Calculated properties

1. rhombohedral Pb₃SnS₃Se in R3m, (11-20)-oriented surface, 6.3 Å film: LDA (remark: doubtful: the cell's symmetry or starting geometry may have kept it from a lower structure) electron affinity 4.1 eV
2. tetragonal MgZn₂WN₄ in I-42m, (100)-oriented surface, 9.4 Å film: HSE06 electron affinity 5.1 eV
3. rhombohedral InGa₂B₂P₅ in R3m, (11-20)-oriented surface, 5.4 Å film: PBEsol (remark: doubtful: the cells may differ in a second way, such as a distortion that only some of them made, so their differences needn't come from the stated change) electron affinity 4.4 eV
4. tetragonal NaAg₄Cl₅ in I4/mmm, (100)-oriented surface, 7.7 Å film: PBEsol electron affinity 4.2 eV